DFT results

Formula	Symmetry	Theory	Mean interband ε2 from 800 to 2500 nm
LaSnSr	P6_3/mmc	r²SCAN	14